Simulation summary

surface reaction Al(Me-amd)(CH3)(ads) → Al(Me-amd)(ads) + CH3(ads) on Al3Sc(111) (Al/Sc termination), Me-amd: N,N'-dimethylacetamidinate | harmonic transition-state theory on r²SCAN+rVV10//rev-vdW-DF2 (remark: the same calculation in rev-vdW-DF2 missed its lab check on barriers) | log₁₀ of the forward rate constant k_f (s⁻¹) at 200 °C: 1.7 | log₁₀ of the forward rate constant k_f (s⁻¹) at 300 °C: 3.6 | log₁₀ of the forward rate constant k_f (s⁻¹) at 400 °C: 5.0 | log10 of the backward rate constant in site⁻¹ s⁻¹ at 300 °C and unit coverages: 7.3
two-atom system of uncharged W and Tl in free space, lowest-lying state found, measured from the free-atom dissociation limit | scalar-relativistic MP2 (remark: not checked against measurements; lacks spin-orbit coupling, which matters here) | interaction energy at a separation of 2.6 Å: -1.763 eV
InGaZnO4 (amorphous), In atom (bonded to 6 O; 2.78 Å from the defect) at interstitial H (charge -1; as a hydroxyl; nearest metals Ga at 2.7 Å, In at 2.8 Å, In at 2.8 Å, Zn at 2.9 Å and In at 2.9 Å) | r2SCAN meta-GGA (remark: not checked against measurements; a learned potential made the glass; it may ionize in a larger cell; metals trap two of the electrons, and in HSE06 such forms are almost never as stable as charge +1; without the cell's charged background, about 0.2 eV higher per unit of positive charge; with the core hole its sign may differ) | initial-state ΔBE(In 1s) vs. the In mean in the defect-free film: 0.42 eV | In 1s binding energy shift in the initial-state approximation, relative to the same atom without the defect: 0.01 eV
amorphous SiO2 with a surface OH density of 4.1 nm⁻², band of the torsion of OH bonded to Si (the lower in wavenumber of 2 such; one mode per cell) at the reacting site after the step O-H* + SiMe3(NMe2) → O-SiMe2(NMe2)* + CH4, A_cell = 1.5 nm² | GGA-PBEsol (remark: not checked against measurements; one small patch, and a learned potential made the glass; the product may have lower forms; rough, from few k-points) | sum of the two in-plane components of the infrared intensity per cell: 340 km/mol
wz-Ga0.75Sc0.25N with a cation-site Lu concentration of 2.08%, relaxed lattice parameters and positions (zero stress), one Ga35Sc12LuN48 SQS, no configurational averaging | GGA-PBEsol (remark: not checked against measurements) | lattice parameter a: 3.279 Å | cell parameter c: 5.204 Å
SiH3SiHSiH3 adsorbed on Si-terminated ZrSi2(021) (axes c < a < b) | rev-vdW-DF2 (remark: this method missed its lab check) | formation energy with SiH4(g) and H2(g) as reference states: -1.46 eV
reaction Mo(CH2CHCH2)Cp(CO)2* + O* → Mo(cyclo[CCHCHCHCH])(CH2CHCH2)(CO)2* + OH* on Mo(111) | rev-vdW-DF2 | carbon-hydrogen distance in the activated complex (bond being broken): 1.45 Å | H-O bond length in the transition state (forming bond): 1.26 Å | ν‡ (magnitude of the imaginary frequency, fixed slab): 1450 cm⁻¹ | q_Bader(ads) at the TS: -3.46 e | ZPE correction to E_a,fwd: -0.10 eV
CdCl2-type nickel diiodide in No. 166 | optB88-vdW//rev-vdW-DF2 (remark: not checked against measurements; open d shells are described poorly without a U) | harmonic formation free energy at 200 °C relative to solid Ni and gaseous I2 at 1 bar: -0.190 eV per atom | harmonic formation free energy at 300 °C relative to solid Ni and gaseous I2 at 1 bar: -0.139 eV per atom | harmonic formation free energy at 400 °C relative to solid Ni and gaseous I2 at 1 bar: -0.089 eV per atom
OSG (SiCOH) with a Si-CH2-Si to Si-O-Si ratio of 1:3 (Si32C16O48H32 cell), reaction Si-O + H2 → Si-H + H-O of one molecule with one Si-O bond, site selected as typical, Si–O distance 1.62 Å, first shell of 3 O and 1 C for the attacked Si and 2 Si for the leaving O, Si–O–Si = 138° | transition-state theory on r²SCAN+rVV10 (remark: not checked against measurements; the glass is a bond-switching model; no tunnelling or back reaction) | log10 prefactor (s⁻¹, incl. ZPE term, 900 °C): 10.5
α-tin(II) oxide, Pd_Sn | r²SCAN+rVV10 | d_min(Pd–O), q = -2: 2.33 Å | Pd off-site displacement, q = -2: 1.48 Å
[HfF4(NH3)]⁻ (loose complex) → F⁻ + HfF3(NH3) in the gas phase | ωB97M-V//ωB97X-D3(BJ) (remark: not checked against measurements; the ion is at best metastable; a dipole-bound anion wouldn't show in this basis) | reaction energy for dissociation at 0 K: 3.34 eV
zinc-blende GaAs in F-43m, N on As's site next to O on As's site, charge +1, atom: Ga with 1 N at 1.97 Å and 2 As at 2.45 Å, 2.0 Å from the defect | PBEsol ΔSCF on r²SCAN geometries (remark: such values missed their lab check, which had only other elements; one k-point can split like atoms by about 0.3 eV) | Ga 2p core-electron binding energy shift (ΔCEBE) relative to the pristine lattice: 0.93 eV
a-Si3N4 with 4.3 NH2/nm² and 4.3 NH/nm², tricarbonyl(trimethylenemethane)ruthenium adsorbed on a full inhibitor layer of acetylacetone (enol) (bound by Hacac + NH2* → C5H7O2* + NH3; 3.4 per nm²), less one molecule per cell,, slab cell with a surface area of 1.16 nm² | ωB97M-V//r²SCAN+rVV10 (remark: not checked against measurements; one patch of a glass that a learned potential made; the slab has a lower form) | ΔE_ads for the molecularly adsorbed state (negative = stable): -0.71 eV
fluorinated monoclinic HfO2(-111) surface with 18.3 F atoms per nm², one impact of a neutral 25 eV Ar atom, incident along the normal, aimed at a point 0.1 Å from the middle of the widest gap between the top atoms, on a line that passes 1.73 Å from F 1.0 Å above the top and 1.85 Å from F 0.3 Å above the top, slab at 0 K | r²SCAN+rVV10 on r²SCAN geometries (remark: not checked against measurements; one trajectory, not a mean; too near zero to tell its sign) | lasting change in total energy on going from the undisturbed target and free incident particle to the relaxed target plus any departed particles at rest: 0.02 eV
elementary step cyclo[CH(SiH3)CHCHCHCH]* → cyclo[CH(SiH2)CHCHCHCH]* + H* over Si-terminated MoSi2(112) (tetragonal phase) | harmonic transition-state theory on r²SCAN+rVV10//rev-vdW-DF2 (remark: the same calculation in rev-vdW-DF2 missed its lab check on barriers; the surface itself rearranges) | log10 of the backward rate constant in site⁻¹ s⁻¹ at 300 °C and unit coverages: -4.9
gas-phase reaction PtCl2(tmeda) → PtCl2 + tmeda, tmeda: tetramethylethylenediamine | a collision-limit estimate on r²SCAN-D4//PBE0-D3(BJ) (remark: not checked against measurements; spin-orbit coupling is treated only roughly) | log₁₀ of the upper-bound high-pressure-limit rate coefficient in s⁻¹ at 200 °C: -11.4 | log₁₀ of the upper-bound high-pressure-limit rate coefficient in s⁻¹ at 300 °C: -6.0 | log₁₀ of the upper-bound high-pressure-limit rate coefficient in s⁻¹ at 400 °C: -2.2